cubic Nb3S in No. 223 | revTPSS | calculated energy gap 0.00 eV
rhombohedral YRuCo2Ga4 in No. 166 | HSE12s | calculated energy gap 0.00 eV